Calculated properties

compound; symmetry; case; theory; n-type Fermi surface complexity factor Nv*K* at 10²⁰ cm⁻³ and 300 K; ratio of the maximum n-type power factor along the best axis to the worst-axis power factor at the same carrier concentration and 300 K; complexity factor Nv*K* at a hole doping level of 10²⁰ cm⁻³ and T = 300 K; p-type power factor anisotropy at 300 K (best-axis peak over worst-axis value at the same doping)
monoclinic Sr₃Ga₂As₄; C2/c; temperature: 300, doping: 20; DFT (r2SCAN); 2.0; 1.3; 0.8; 3.1